DFT results

InGaTeS₅ (space group P1) by DFT-r2SCAN (remark: doubtful: the cell and its end members may not have kept one structure) → energy of mixing from In2TeS5 and Ga2TeS5 in the P1 structure -0.703 meV/atom